compound & symmetry & system & functional & remark & result \\
\hline
cubic NiSi$_{2}$ (nickel disilicide) & Fm-3m, no. 225 & free-standing (111) slab, 3.11 nm thick,, 30 atomic layers, Si termination top and bottom, bulk-truncated d$_{12}$(Si–Ni) = 0.78 Å, 300 K, I ∥ [10-1], site-projected within atomic spheres & r²SCAN & - & share of the ballistic conductance carried by surface states (over 75% of their weight within 5 Å of the surface) 15 % \\
F substitutional at the Te site of freestanding single-layer 2H-MoTe$_{2}$ & - & - & r2SCAN+rVV10 & such values missed their lab check & transition level above valence band (+1/0) 0.54 eV; transition level below conduction band (+1/0) 0.63 eV; transition level relative to the vacuum level (+1/0) -4.53 eV; transition level above valence band (0/-1) 1.31 eV; transition level below conduction band (0/-1) -0.13 eV; transition level relative to the vacuum level (0/-1) -3.77 eV \\
aqueous equilibrium [Ag(NH2OH)(H2O)2]⁺ + NH2OH ⇌ [Ag(NH2OH)2(H2O)2]⁺ & - & ligand, in any protonation state: hydroxylamine & ωB97M-V/SMD//B3LYP-D4 with 12 explicit outer waters & this method missed its lab check; the method's mean absolute error on like measurements is 1.8 log units & log10 of the binding constant at 25 °C 1.8; standard Gibbs energy of reaction at 25 °C -10.3 kJ/mol \\
gaseous InBr3(C2H4) & - & name: tribromo(ethylene)indium & binary-encounter-Bethe (BEB) theory on Hartree-Fock orbitals with an ωB97M-V threshold & not checked against measurements & peak total electron-impact ionization cross section 20.5 Å²; electron energy at the peak of the ionization cross section 66 eV \\
gas-phase ion-pair formation e⁻ + Ti(OEt)2 → Ti(OEt)⁺ + OEt⁻ + e⁻ & - & - & PBE0-D3(BJ)//ωB97X-D3(BJ) & not checked against measurements & thermochemical threshold energy at 0 K 9.30 eV \\
Sc at the Σ11 (113) symmetric tilt boundary about [1-10] in fcc Cu & - & sitting substitutionally on Cu positions, solute excess counted as 1.18 solute atoms per nm² & r²SCAN & - & shortest Sc-Cu distance 2.61 Å; Bader charge of the Sc solute 1.55 e; expansion normal to the boundary, relative to the clean one 0.09 Å \\
HfO2/SiO2 on Si(110) & - & model's 2 O atoms bonded to two Si in the amorphous HfO2 in a stack & PBEsol on HSE06 geometries & atoms' shifts narrowly missed their lab check; one small model of the interface; includes this model's interface dipole & mean initial-state O 1s binding-energy shift (relative to the mean line inside the amorphous SiO2 on the channel's upper face) 0.17 eV; lowest initial-state O 1s binding-energy shift (relative to the mean line inside the amorphous SiO2 on the channel's upper face) -0.11 eV; highest initial-state O 1s binding-energy shift (relative to the mean line inside the amorphous SiO2 on the channel's upper face) 0.45 eV \\
oxygen vacancy (V_O) close to the interface between amorphous HfO$_{2}$ and amorphous InGa$_{3}$Zn$_{2}$O$_{8}$ & - & 5.8 Å into the amorphous HfO2 from interface 1, total charge +2, reaction: H in the O vacancy + H on a nearby anion → the vacancy + H2 & HSE06 + transition-state theory with a kT/h prefactor & one path at one site in one model; not checked against measurements & log10 of the zero-point-corrected forward rate per second (at 125 °C) 5.3; log10 of the zero-point-corrected forward rate per second (at 400 °C) 8.6; log10 of the zero-point-corrected reverse rate per second (at 125 °C) 9.2; log10 of the zero-point-corrected reverse rate per second (at 400 °C) 10.9 \\
reaction Rh(cod)(Cp)* + O* → Rh(cyclo[CH2CH2CHCHCH2CHCHCH])(Cp)* + OH* on Rh(111) precovered with 5.1 O per nm² & - & 1.57 nm² cell, cod: 1,5-cyclooctadiene & harmonic transition-state theory on r2SCAN+rVV10//rev-vdW-DF2 & the same calculation in rev-vdW-DF2 missed its lab check on clean surfaces' barriers; the slab's lower magnetic state isn't used; may be too fast, as any rise to the separated fragments isn't counted & log10 of the forward rate constant in s⁻¹ (200 °C, per site at unit coverages) -2.5; log10 of the forward rate constant in s⁻¹ (300 °C, per site at unit coverages) 0.2; log10 of the forward rate constant in s⁻¹ (400 °C, per site at unit coverages) 2.1 \\
gas-phase reaction GaH2(SH) → GaH2 + SH & - & - & ωB97M-V//PBE0-D3(BJ) & not checked against measurements & bond dissociation enthalpy at 298 K 367.5 kJ/mol; Gibbs energy of reaction at 298 K and 1 bar 325 kJ/mol; Gibbs energy of reaction at 500 K and 1 bar 296 kJ/mol; Gibbs energy of reaction at 700 K and 1 bar 268 kJ/mol \\
gas-phase ion-pair formation e⁻ + SiF(NMe2) → SiF⁺ + NMe2⁻ + e⁻ & - & - & CCSD(T)//ωB97X-D3(BJ) & not checked against measurements & thermochemical threshold energy at 0 K 11.07 eV \\
non-crystalline In–Ga–Zn oxide with [In]:[Ga]:[Zn] = 3:1:1 & - & O atom (bonded to 2 In and 1 Ga; 3.08 Å from the defect) at an O vacancy holding two H (charge +2; as one H on metal and a hydroxyl; the missing O was bonded to 2 In and 2 Zn; nearest metals In at 2.0 Å, Zn at 2.2 Å, In at 2.4 Å, Zn at 2.7 Å and Zn at 3.1 Å) & HSE06 on r2SCAN geometries & such values missed their lab check; a learned potential made the glass & quadrupole coupling C_Q of ¹⁷O 4.89 MHz \\